Simulation summary

AlMe3 adsorbed on amorphous InGaZnO4 with 6.9 OH per nm², coverage 0.86 per nm², intact
functional: RPBE-D3//r2SCAN+rVV10
remark: not checked against measurements; one small patch, and a learned potential made the glass; counts from the monomer, though the vapour can be largely dimers; the surface is metastable, as it has a lower form; at best metastable, as a reacted form is lower in r2SCAN+rVV10
adsorption energy E<sub>ads</sub> (negative = exothermic): -1.47 eV